Computed values

Crystal, Case, Functional, Remark, Result
amorphous InGaZnO4 (cooled at 270 K/ps), "Zn atom (bonded to 4 O at 1.92 to 1.99 Å), defect-free, quenched sample 7", r²SCAN, such values missed their lab check; a learned potential made the glass, quadrupole coupling C_Q of ⁶⁷Zn 17.5 MHz; field-gradient asymmetry η 0.81
a-In–Ga–Zn–O with cation ratio In:Ga:Zn = 2:1:2, "Zn atom (bonded to 4 O at 1.94 to 2.09 Å), melt-quench model no. 1, without defects", r²SCAN with semicore states, such values missed their lab check; a learned potential made the glass, quadrupole coupling C_Q of ⁶⁷Zn 24.4 MHz
amorphous indium-zinc oxide (1:3 In:Zn), "Zn atom (bonded to 4 O at 1.95 to 2.01 Å), melt-quench model no. 1, without defects", r²SCAN with semicore states, such values missed their lab check; a learned potential made the glass, quadrupole coupling C_Q of ⁶⁷Zn 10.3 MHz
amorphous gallium-zinc oxide (1:5 Ga:Zn), "Zn atom (bonded to 4 O; 3.48 Å from the defect) at interstitial H (charge +1; as a hydroxyl; nearest metals Zn at 2.4 Å, Zn at 2.4 Å, Zn at 2.6 Å, Zn at 2.8 Å and Zn at 2.8 Å)", HSE06 on r²SCAN geometries, such values missed their lab check; a learned potential made the glass; includes a lasting rearrangement of the glass, quadrupole coupling C_Q of ⁶⁷Zn 23.9 MHz